{"compound": "a-Ge–Sb–Te (8 at.% Ge, 9 at.% Sb and 83 at.% Te)", "method": "r2SCAN+rVV10", "remark": "a learned potential made the glass", "harmonic phonon specific heat at 500 K [J g⁻¹ K⁻¹]": 0.202, "harmonic phonon specific heat at 600 K [J g⁻¹ K⁻¹]": 0.202}
{"compound": "a-La-Al-O-N (cation ratio La:Al = 61:39, N/(N+O) = 0.05)", "method": "r2SCAN+rVV10", "remark": "a learned potential made the glass", "Cahill-Pohl minimum thermal conductivity at 300 K [W/(m K)]": 0.83, "high-temperature limit of the Cahill-Pohl minimum thermal conductivity [W/(m K)]": 0.91, "longitudinal acoustic velocity [km/s]": 4.95, "transverse sound velocity [km/s]": 2.52}
{"compound": "a-ZnGeWInOx (Zn:Ge:W:In = 44:30:20:6)", "method": "r2SCAN+rVV10", "remark": "a learned potential made the glass", "average Z*(Ge) [e]": 3.48, "average Z*(In) [e]": 3.37, "average Z*(O) [e]": -1.87, "average Z*(W) [e]": 4.93, "average Z*(Zn) [e]": 2.27}
{"compound": "a-TaZrHfSiOx (Ta:Zr:Hf:Si = 32:31:25:12)", "method": "r2SCAN+rVV10", "remark": "a learned potential made the glass", "specific mass [g/cc]": 6.64}
{"compound": "amorphous Zn65In25Al10 oxide", "method": "r2SCAN+rVV10", "remark": "a learned potential made the glass", "average Z*(Al) [e]": 2.71, "average Z*(In) [e]": 3.17, "average Z*(O) [e]": -2.07, "average Z*(Zn) [e]": 2.11}
{"compound": "amorphous Si70Al13Zr9Y8 oxynitride with 38% N", "method": "r2SCAN+rVV10", "remark": "a learned potential made the glass", "harmonic phonon specific heat at 500 K [J g⁻¹ K⁻¹]": 0.827, "harmonic phonon specific heat at 600 K [J g⁻¹ K⁻¹]": 0.878}
{"compound": "a-Si-Ca-O-N (cation ratio Si:Ca = 88:12, N/(N+O) = 0.51)", "method": "r2SCAN+rVV10", "remark": "a learned potential made the glass", "Cahill-Pohl minimum thermal conductivity at 300 K [W/(m K)]": 1.3, "high-temperature limit of the Cahill-Pohl minimum thermal conductivity [W/(m K)]": 1.7, "longitudinal acoustic velocity [km/s]": 7.65, "transverse sound velocity [km/s]": 4.38}
{"compound": "a-SiAlHfOx (Si:Al:Hf = 38:31:31)", "method": "DFT-r2SCAN", "remark": "a learned potential made the glass", "zero-frequency dielectric constant": 8.668}
{"compound": "a-AlSiGeLaOx (Al:Si:Ge:La = 45:25:19:11)", "method": "r2SCAN+rVV10", "remark": "a learned potential made the glass; this method failed its lab check; its conductivities tend to be low", "κAF(300 K) [W/(m K)]": 0.826, "thermal diffusivity D at T = 300 K [mm²/s]": 0.389}
{"compound": "a-Ge–Sb–Se (18 at.% Ge, 20 at.% Sb and 62 at.% Se)", "method": "r2SCAN+rVV10", "remark": "a learned potential made the glass; this method failed its lab check; its conductivities tend to be low", "κAF(300 K) [W/(m K)]": 0.153, "thermal diffusivity D at T = 300 K [mm²/s]": 0.118}
{"compound": "amorphous Hf47Zr40Ti13 oxide", "method": "DFT-r2SCAN", "remark": "a learned potential made the glass", "zero-frequency dielectric constant": 23.253}
{"compound": "amorphous CuY alloy (atomic ratio Cu:Y = 75:25)", "method": "DFT-r2SCAN", "remark": "a learned potential made the glass; this method failed its lab check", "thermal conductivity k at 300 K [W/(m K)]": 6.91, "300 K electronic heat conductivity λe [W/(m K)]": 6.29, "vibrational contribution to the thermal conductivity at 300 K [W/(m K)]": 0.62}
{"compound": "a-BAlGeOx (B:Al:Ge = 44:33:23)", "method": "DFT-r2SCAN", "remark": "a learned potential made the glass", "zero-frequency dielectric constant": 6.131}
{"compound": "amorphous silicon titanium zirconium oxide (Ti/(Si+Ti+Zr) = 0.25, Zr/(Si+Ti+Zr) = 0.25)", "method": "r2SCAN+rVV10", "remark": "a learned potential made the glass", "average Z*(O) [e]": -2.04, "average Z*(Si) [e]": 3.64, "average Z*(Ti) [e]": 4.26, "average Z*(Zr) [e]": 4.84}
{"compound": "a-TiAlOx (Ti:Al = 82:18)", "method": "r2SCAN+rVV10", "remark": "a learned potential made the glass", "Cahill-Pohl minimum thermal conductivity at 300 K [W/(m K)]": 1.3, "high-temperature limit of the Cahill-Pohl minimum thermal conductivity [W/(m K)]": 1.6, "longitudinal acoustic velocity [km/s]": 6.94, "transverse sound velocity [km/s]": 3.63}
{"compound": "a-ZnSnInWOx (Zn:Sn:In:W = 36:31:20:13)", "method": "r2SCAN+rVV10", "remark": "a learned potential made the glass", "harmonic phonon specific heat at 500 K [J g⁻¹ K⁻¹]": 0.446, "harmonic phonon specific heat at 600 K [J g⁻¹ K⁻¹]": 0.460}
{"compound": "a-HfO (atomic ratio Hf:O = 33.3:66.7)", "system": "F interstitial defect, average over sites, Fermi level at the valence band maximum, referenced to the F2 molecule", "method": "DFT-r2SCAN", "remark": "the same calculation in HSE06 failed its lab check; a learned potential made the glass", "defect formation energy (q = 0) [eV]": -1.25, "defect formation energy (q = -1) [eV]": -0.97}
{"compound": "amorphous Ge40Sb8Te52", "method": "r2SCAN+rVV10", "remark": "a learned potential made the glass", "gravimetric density [g/cc]": 5.610, "elastic modulus [GPa]": 28.210, "mean number of nearest neighbours": 2.913, "bond length (mean) [Å]": 2.746, "formation energy relative to the pure elements [eV atom⁻¹]": 0.054}
{"compound": "a-LaHfSiOx (La:Hf:Si = 58:36:6)", "method": "r2SCAN with HSE06's shift", "remark": "a learned potential made the glass", "calculated Tauc band gap [eV]": 5.434, "index of refraction at 633 nm": 2.027}
{"compound": "a-TaWOx (Ta:W = 84:16)", "method": "r2SCAN+rVV10", "remark": "a learned potential made the glass", "high-frequency dielectric constant": 4.09, "zero-frequency dielectric constant": 20.3}
{"compound": "a-Ge–Sb–Se (9 at.% Ge, 17 at.% Sb and 74 at.% Se)", "method": "r2SCAN+rVV10", "remark": "a learned potential made the glass", "harmonic phonon specific heat at 500 K [J g⁻¹ K⁻¹]": 0.286, "harmonic phonon specific heat at 600 K [J g⁻¹ K⁻¹]": 0.288}
{"compound": "a-ZrLaAlNbOx (Zr:La:Al:Nb = 37:31:25:7)", "method": "r2SCAN+rVV10", "remark": "a learned potential made the glass", "harmonic phonon specific heat at 100 K [J g⁻¹ K⁻¹]": 0.180, "harmonic phonon specific heat at 150 K [J g⁻¹ K⁻¹]": 0.274, "harmonic phonon specific heat at 200 K [J g⁻¹ K⁻¹]": 0.346, "harmonic phonon specific heat at 250 K [J g⁻¹ K⁻¹]": 0.400, "harmonic phonon specific heat at 300 K [J g⁻¹ K⁻¹]": 0.440, "harmonic phonon specific heat at 400 K [J g⁻¹ K⁻¹]": 0.490}
{"compound": "amorphous Ge24S50Te26", "method": "r2SCAN+rVV10", "remark": "a learned potential made the glass; its conductivities tend to be high", "Cahill-Pohl minimum thermal conductivity at 300 K [W/(m K)]": 0.27, "high-temperature limit of the Cahill-Pohl minimum thermal conductivity [W/(m K)]": 0.28, "longitudinal acoustic velocity [km/s]": 2.33, "transverse sound velocity [km/s]": 1.29}
{"compound": "a-In–Ge–Sb–Se (11 at.% In, 19 at.% Ge, 25 at.% Sb and 45 at.% Se)", "method": "r2SCAN+rVV10", "remark": "a learned potential made the glass", "gravimetric density [g/cc]": 5.353, "elastic modulus [GPa]": 30.054, "mean number of nearest neighbours": 3.103, "bond length (mean) [Å]": 2.645, "formation energy relative to the pure elements [eV atom⁻¹]": -0.196}
{"compound": "amorphous Fe51Co34B15", "method": "DFT-r2SCAN", "remark": "a learned potential made the glass", "harmonic phonon specific heat at 500 K [J g⁻¹ K⁻¹]": 0.473, "harmonic phonon specific heat at 600 K [J g⁻¹ K⁻¹]": 0.481}
{"compound": "a-SrTiO (atomic ratio Sr:Ti:O = 20:20:60)", "system": "N-on-O substitution, mean across sites", "method": "DFT-HSE06", "remark": "this method missed its lab check; a learned potential made the glass", "unrelaxed charge transition level from E_VBM, 0 → -1 in the 0 geometry [eV]": 3.38, "E_CBM − ε_vert(0→-1) [eV]": 1.42, "unrelaxed charge transition level from E_VBM, -1 → 0 in the -1 geometry [eV]": 0.77, "E_CBM − ε_vert(-1→0) [eV]": 4.03}
{"compound": "a-ZrBiNbOx (Zr:Bi:Nb = 50:39:11)", "method": "r2SCAN+rVV10", "remark": "a learned potential made the glass; this method failed its lab check; its conductivities tend to be low", "thermal conductivity (Allen-Feldman, 100 K) [W/(m K)]": 0.346, "thermal conductivity (Allen-Feldman, 150 K) [W/(m K)]": 0.489, "thermal conductivity (Allen-Feldman, 200 K) [W/(m K)]": 0.593, "thermal conductivity (Allen-Feldman, 250 K) [W/(m K)]": 0.667, "thermal conductivity (Allen-Feldman, 400 K) [W/(m K)]": 0.780, "thermal conductivity (Allen-Feldman, 500 K) [W/(m K)]": 0.814}
{"compound": "a-Ge–Si–Te–Se (18 at.% Ge, 27 at.% Si, 50 at.% Te and 5 at.% Se)", "method": "r2SCAN with HSE06's shift", "remark": "a learned potential made the glass", "index of refraction at 1550 nm": 3.358}
{"compound": "a-Si-Mg-O-N (cation ratio Si:Mg = 91:9, N/(N+O) = 0.6)", "method": "r2SCAN+rVV10", "remark": "a learned potential made the glass; this method failed its lab check; its conductivities tend to be low", "thermal conductivity (Allen-Feldman, 600 K) [W/(m K)]": 1.50}
{"compound": "amorphous aluminum yttrium oxide (Y/(Al+Y) = 0.47)", "method": "r2SCAN with HSE06's shift", "remark": "a learned potential made the glass", "calculated Tauc band gap [eV]": 5.664, "index of refraction at 633 nm": 1.834}
{"compound": "a-As–Sb–Se (19 at.% As, 42 at.% Sb and 39 at.% Se)", "method": "r2SCAN+rVV10", "remark": "a learned potential made the glass", "harmonic phonon specific heat at 100 K [J g⁻¹ K⁻¹]": 0.198, "harmonic phonon specific heat at 150 K [J g⁻¹ K⁻¹]": 0.227, "harmonic phonon specific heat at 200 K [J g⁻¹ K⁻¹]": 0.240, "harmonic phonon specific heat at 250 K [J g⁻¹ K⁻¹]": 0.247, "harmonic phonon specific heat at 300 K [J g⁻¹ K⁻¹]": 0.250, "harmonic phonon specific heat at 400 K [J g⁻¹ K⁻¹]": 0.254}
{"compound": "a-TaTiLaNbOx (Ta:Ti:La:Nb = 50:24:15:11)", "method": "r2SCAN+rVV10", "remark": "a learned potential made the glass", "Cahill-Pohl minimum thermal conductivity at 300 K [W/(m K)]": 0.82, "high-temperature limit of the Cahill-Pohl minimum thermal conductivity [W/(m K)]": 0.89, "longitudinal acoustic velocity [km/s]": 4.44, "transverse sound velocity [km/s]": 2.32}